Task: estimate the r2SCAN meta-GGA result for tetragonal potassium copper iron selenide (KCuFeSe2) in #119.
Answer: ΔEf -0.69 eV per atom

Q: What does r2SCAN meta-GGA give for PtRu2O6 in P-3m1?
A: The ΔEf is -0.92 eV per atom.

Q: What does r2SCAN+U give for triclinic Cu2Mn3Ti(PO4)6 in #1?
A: The ΔEf is -2.24 eV per atom.

Task: estimate the r2SCAN meta-GGA result for orthorhombic Ti6C4As in #63.
Answer: ΔEf -1.03 eV per atom